First-principles data

At the GGA-PBE level, ScSb [Fm-3m] (in the unit cell of ScSe) shows a bulk modulus B0 of 144 GPa.

According to GGA-PBEsol, GaCr3P [Pm-3m] has a bulk modulus B0 of 115 GPa.

According to MACE-MPA-0 (machine-learned potential), AlPt3 [Pm-3m] (in the unit cell of Pt3Ga) has a bulk modulus B0 of 213 GPa.

According to vdW-DF-cx, LaSc3 [Fm-3m] has a bulk modulus B0 of 51 GPa.